Simulation summary

[DFT (PBEsol)] cerium-doped HfO2 in the polar Pca2_1 phase, Ce on 18.8% of cation sites, fully relaxed, one Hf26Ce6O64 special quasirandom structure (SQS), single-domain, x_1 along the long axis and x_3 along P, with P referenced to fluorite (remark: not checked against measurements): elastic constant C11 = 346 GPa, elastic constant C22 = 382 GPa, elastic constant C33 = 375 GPa, elastic constant C23 = 141 GPa, elastic constant C13 = 123 GPa, elastic constant C12 = 149 GPa
[ωB97X-D3(BJ)] product complex of the gas-phase silylation Pt(acac)2 + SiH4 → Pt(SiH3)(acac) + Hacac, singlet; Hacac: acetylacetone (enol), acac: acetylacetonate: Pt-O distance (bond that the reaction breaks) = 2.02 Å, Pt-O Mayer bond order (bond that the reaction breaks) = 0.49, H-Si distance (bond that the reaction breaks) = 2.92 Å, H-Si Mayer bond order (bond that the reaction breaks) = 0.03, Pt-Si distance (bond that the reaction forms) = 2.29 Å, Pt-Si Mayer bond order (bond that the reaction forms) = 1.14
[r2SCAN+rVV10] Cl2 adsorption on isolated single-layer h-BN without a substrate, intact molecule, surface coverage 0.74 nm^-2: net Bader charge on the adsorbate = -0.07 e, vacuum level shift on adsorption = 0.23 eV
[HSE06-D3(BJ)//r2SCAN+rVV10] silicon (100)-(2×1) with a single iodine on each dimer atom, etch step (*Si)2(*SiI)SiI + I2(g) → (*Si)2SiI2 + *SiI2 (I2 breaking the Si-Si dimer bond), surface unit cell of 1.18 nm² (remark: not checked against measurements; includes the strain of a crowded layer): adsorption energy before reaction (negative if bound) = -0.45 eV
[DFT-LDA] anatase TiO2 supercell of 8 formula units with 1 Ti replaced by In and 1 H added interstitially, configuration: lowest energy found, stress: zero, space group: Cm, axes: ideal anatase with a ≤ b (remark: not checked against measurements; includes local shifts around the defects): mean polar displacement of Ti along a = 0.017 Å, mean polar displacement of Ti along b = 0.000 Å, mean polar displacement of Ti along c = 0.008 Å, ionic polarization from formal charges = 0.1 μC/cm²
[r2SCAN molecular dynamics] α-cristobalite SiO2(101) with 2.4 OSiMe3 and 2.4 OH per nm², recoil ejection of H from the surface, kick along the outward normal to the H atom, which has 1 H-C bond to the surface and is outermost, 1.63 nm² cell at 0 K, one trajectory after a recoil of 5.152 eV: gain in potential energy (at 1.83 fs) = 1.78 eV, gain in potential energy (at 4.37 fs) = 3.69 eV, gain in potential energy (at 8.33 fs) = 4.38 eV, gain in potential energy (at 13.99 fs) = 4.49 eV, gain in potential energy (at 20.91 fs) = 4.56 eV
[HSE06+rVV10 on r2SCAN+rVV10 geometries] Ti single atom + V_Se(top) + V_Se(bottom), same column, in free-standing 1H-MoSe2 monolayer, adsorption site, 79-atom periodic sheet: highest filled level relative to the vacuum (on the atom's side) = -5.51 eV, lowest empty level relative to the vacuum (on the atom's side) = -3.92 eV
[B2GP-PLYP-D3(BJ)//ωB97X-D3(BJ)] gas-phase dissociation HfCp2Me → HfCpMe + Cp (remark: not checked against measurements): bond dissociation energy at 0 K = 4.90 eV